1. rhombohedral AlBN2 (#160): rev-vdW-DF2 volume 8.3 Å³/atom
2. monoclinic Hf4AuAgAl6 (#12): MACE-MPA-0 (machine-learned potential) shear modulus (Hill average) 81.62 GPa, Young's modulus (Hill average) 206.5 GPa, Poisson's ratio (Hill average) 0.265, longitudinal speed of sound in a polycrystal 5.245 km/s, transverse speed of sound in a polycrystal 2.966 km/s, elastic Debye temperature 377.5 K